Formula & Space group & Functional & Volume [Å3/atom] \\
\hline
Ni$_4$Sr$_2$GeP$_3$ & P$\bar{4}$m2, No. 115 & DFT-r2SCAN & 16 \\